* tetragonal Na2CdGeSe4 in I-42m: PET-OMat-S (machine-learned potential) lowest optical phonon at the zone centre (negative if imaginary) 42.81 cm⁻¹